1. Cu$_2$HgGeSe$_2$Te$_2$ (Fmm2, #42), +1.6% equibiaxial strain in (010), other strain components zero: GGA-PBEsol lowest optical phonon at the zone centre (negative if imaginary) 31.43 cm⁻¹